r2SCAN+U gives tetragonal tungsten bronze K2CeNb5O15 an average QTAIM charge of K of 0.88 e, an average QTAIM charge of Ce of 2.20 e, an average QTAIM charge of Nb of 2.92 e and an average QTAIM charge of O of -1.24 e.
r2SCAN+rVV10 gives Cs2Rb2ZnP2 (R-3m) an effective mass of electrons in the (001) plane of 0.31 m0 and a me* along c of 0.32 m0.
r²SCAN predicts that the 99Ru Mössbauer spectrum of La4RuPt (C2/c) has an isomeric shift of ruthenium referred to Ru metal of 0.32 mm/s, a quadrupole coupling eQV_zz at the Ru site of 0.27 mm/s, a Vzz(Ru) of 3.50 ×10²¹ V/m² and an asymmetry parameter of the electric field gradient at Ru of 0.00.
r2SCAN+rVV10 predicts that KAgMgS2 (P2/c) has an average QTAIM charge of K of 0.85 e, an average QTAIM charge of Ag of 0.19 e, an average QTAIM charge of Mg of 1.66 e and an average QTAIM charge of S of -1.35 e.
r²SCAN gives WCo8 (I4/mmm) a saturation magnetisation μ_0M_s of 1.42 T and a spin polarization at EF of -33 %.
r²SCAN gives LaNiPtGa2 (P4/nmm) a real dielectric function ε1(633 nm) of -1.7 and an imaginary dielectric function ε2(633 nm) of 17.
r²SCAN gives Mn6GeSi (P4/mmm) a DOS at the Fermi level of 0.43 per eV per atom.
r²SCAN predicts that Y2Sc (C2/m) has a C11 of 83.1 GPa, a C12 of 21.5 GPa, a C13 of 23.7 GPa, a C22 of 88.9 GPa, a C23 of 30.1 GPa and a C33 of 85.5 GPa.
r2SCAN+rVV10 gives Y3ScO4Br4 (Amm2) an electron band mass of 3.30 m0.
r²SCAN predicts that ErCoIn5 (P4/mmm) has an average interband ε₂ between 800 and 2500 nm of 31.
r²SCAN gives NaGeTcO5 (C2/c) an atomic volume of 12.2 A^3/atom.
r2SCAN+rVV10 predicts that BaSnS2 (Pmc21) has an average Bader volume per Ba atom of 25.6 Å^3, an average Bader volume per Sn atom of 25.1 Å^3 and an average Bader volume per S atom of 30.4 Å^3.
HSE gives CaCuO(AsO4) (P212121) a calculated bandgap of 2.37 eV.
r2SCAN+rVV10 predicts that La6Ge3TeS2 (C2/m) has a S 3p partial density of states at the Fermi level per eV per S atom of 0.037.
r²SCAN predicts that Cr3Si-type Mo3Al has a ħω_p (intraband, unscreened) of 4.22 eV, a lowest plasmon energy of 22.15 eV, a solar energy absorption of an opaque layer of 38 %, a T_lum (film thickness 10 nm) of 14 % and an average interband ε₂ between 800 and 2500 nm of 55.
r²SCAN gives Ba4Ru3OsO12 (R-3m) a total magnetic moment per atom of 0.00 μB per atom.